Calculated properties

formula	space group	case	functional	remark	result	experiment
hexagonal RuRh	P$\bar{6}$m2, hexagonal	-	DFT-PBEsol	-	density of electronic states g(E) within roughly 0.2 eV on either side of the Fermi level 1.069 states/eV per atom; average Fermi velocity 4.717 10⁵ m/s	-
PtNiGeSi	Pmn21	-	DFT-PBEsol	-	density of electronic states g(E) within roughly 0.2 eV on either side of the Fermi level 0.287 states/eV per atom	-
YAlSi	Cmcm	-	DFT-PBE	-	density of electronic states g(E) within roughly 0.2 eV on either side of the Fermi level 0.280 states/eV per atom	-
rhombohedral Zr$_{3}$N$_{2}$(0001) slab	R$\bar{3}$c, rhombohedral	slab thickness = 5.2 Å	DFT-PBE	-	density of electronic states g(E) within roughly 0.2 eV on either side of the Fermi level 1.073 states/eV per atom	-
rock-salt niobium(IV) carbide(0 0 1) slab	-	slab thickness = 9.0 Å	DFT-PBE	-	density of electronic states g(E) within roughly 0.2 eV on either side of the Fermi level 0.410 states/eV per atom	-
body-centered cubic tungsten	-	-	DFT-PBEsol	-	density of electronic states g(E) within roughly 0.2 eV on either side of the Fermi level 0.460 states/eV per atom; average Fermi velocity 8.250 10⁵ m/s	-
rhombohedral TiHfCN	R3m, rhombohedral	-	DFT-PBEsol	-	density of electronic states g(E) within roughly 0.2 eV on either side of the Fermi level 0.306 states/eV per atom; average Fermi velocity 6.546 10⁵ m/s	-
WC-type molybdenum phosphide(11$\bar{2}$0) slab	-	slab thickness = 8.0 Å	DFT-PBEsol	-	density of electronic states g(E) within roughly 0.2 eV on either side of the Fermi level 0.881 states/eV per atom	-
rhombohedral Cs$_{4}$PBr	R$\bar{3}$m, rhombohedral	-	DFT-PBE	doubtful	density of electronic states g(E) within roughly 0.2 eV on either side of the Fermi level 0.144 states/eV per atom	-
tetragonal RuCo$_{3}$Al$_{4}$(1 1 0) slab	P4/mmm, tetragonal	slab thickness = 10.1 Å	DFT-PBE	-	density of electronic states g(E) within roughly 0.2 eV on either side of the Fermi level 0.720 states/eV per atom	-
rhombohedral TiNbRu$_{4}$Al$_{2}$	R$\bar{3}$m, rhombohedral	-	DFT-r2SCAN	-	density of electronic states g(E) within roughly 0.2 eV on either side of the Fermi level 0.543 states/eV per atom	-
L10 NiFe(1 0 1) slab	-	slab thickness = 4.1 Å	DFT-PBE	-	density of electronic states g(E) within roughly 0.2 eV on either side of the Fermi level 1.148 states/eV per atom; spin polarization P close to the Fermi level -70.80 %; maximum atom-resolved spin moment 2.894 μB	-
full-Heusler VMn$_{2}$Al	-	-	DFT-r2SCAN	doubtful	density of electronic states g(E) within roughly 0.2 eV on either side of the Fermi level 0.397 states/eV per atom; average Fermi velocity 4.435 10⁵ m/s; spin polarization P close to the Fermi level 17.80 %; maximum atom-resolved spin moment 3.286 μB	ordered moment 1.5 μB (L21, for Mn, 298 K, neutron powder diffraction)
FeB-type titanium monosilicide(0 1 0) slab	Pnma, orthorhombic	slab thickness = 5.5 Å	PW91	-	density of electronic states g(E) within roughly 0.2 eV on either side of the Fermi level 0.599 states/eV per atom	-
PdSe2	Pa-3	(010) surface, 12.5 Å film	DFT-PBEsol	-	density of electronic states g(E) within roughly 0.2 eV on either side of the Fermi level 0.467 states/eV per atom	-
TiSTe	P3m1	-	PBE+D3(BJ)	-	density of electronic states g(E) within roughly 0.2 eV on either side of the Fermi level 0.435 states/eV per atom; average Fermi velocity 3.229 10⁵ m/s	-